In5SnSb3Te in P1 by r2SCAN => E_f -0.24 eV/atom
ordered Sc0.5In0.5N in Pmmn by OFR2 => E_f -1.05 eV/atom
Ti2MnB2 in Cmmm by SevenNet-0 (machine-learned potential) => E_f -0.81 eV/atom
Ba3Br2Cl4 in Amm2 by MACE-MPA-0+D3(BJ) (machine-learned potential) => E_f -2.70 eV/atom
PbHgZn2S4 in R3m by r2SCAN => E_f -0.60 eV/atom
SrLaSi2 in Pmc2_1 by WC (remark: doubtful: it includes the strain energy of another functional's geometry) => E_f -0.61 eV/atom
Ba2PbSrO4 in P4/mmm by r2SCAN+rVV10 => E_f -2.49 eV/atom
K3La2YTe6 in C2/m by PET-OMAD-S (machine-learned potential) => E_f -1.35 eV/atom